Formula, Symmetry, Case, Method, DOS within ~0.2 eV of EF [states/eV per atom]
(101)-oriented Y5Sc4In4 surface, "I4/m, #87", 8.8 Å film, vdW-DF3-opt1, 1.597